Calculations on the In<sub>4</sub>Au<sub>3</sub>Sr<sub>2</sub> (10-11) surface in No. 189 with r2SCAN yield a surface energy per unit area of 0.79 J/m². With r2SCAN, we obtain for the Lu<sub>2</sub>SrO<sub>4</sub> (110) surface in No. 63 a surface energy per unit area of 1.27 J/m². With r2SCAN, we obtain for the (100) surface of CaCe2ThN4 in I4/mmm a surface energy per unit area of 0.83 J/m². Calculations on the antifluorite Rb<sub>2</sub>Te (331) surface in No. 225 with r2SCAN yield a surface energy per unit area of 0.19 J/m². With r2SCAN, we obtain for the Pb<sub>3</sub>Hg<sub>8</sub> (011) surface in No. 2 a surface energy per unit area of 0.27 J/m². Calculations on the Be<sub>15</sub>Cu<sub>8</sub>Ta<sub>6</sub> (111) surface in No. 225 with r2SCAN yield a surface energy per unit area of 2.72 J/m². Calculations on the CuSi<sub>2</sub>P<sub>3</sub> (101) surface in No. 9 with r2SCAN yield a surface energy per unit area of 0.93 J/m². Calculations on the (3-1-21) surface of Ti6VO12 in R-3 with r2SCAN yield a surface energy per unit area of 1.13 J/m². With r²SCAN+rVV10, we obtain for the AlHf<sub>3</sub>C<sub>2</sub> MAX phase (10-11) surface a surface energy per unit area of 2.54 J/m². With r2SCAN, we obtain for the B20 FeSi (210) surface a surface energy per unit area of 2.30 J/m². Calculations on the (10-11) surface of BaMg2P2 in P-3m1 with r²SCAN+rVV10 yield a surface energy per unit area of 0.64 J/m². With r2SCAN, we obtain for the PtFe<sub>2</sub> (112) surface in No. 141 a surface energy per unit area of 2.13 J/m². Calculations on the Ti<sub>2</sub>ScN (100) surface in No. 65 with r2SCAN yield a surface energy per unit area of 1.66 J/m². Calculations on the Be<sub>2</sub>Co<sub>3</sub>Lu (10-11) surface in No. 191 with PBEsol yield a surface energy per unit area of 2.57 J/m². With r²SCAN+rVV10, we obtain for the (101) surface of defect chalcopyrite CdAl2S4 in I-4 (remark: may be polar) a surface energy per unit area of 0.75 J/m². With r2SCAN, we obtain for the G-phase Ni<sub>16</sub>Nb<sub>6</sub>Si<sub>7</sub> (331) surface (no spin) a surface energy per unit area of 2.63 J/m².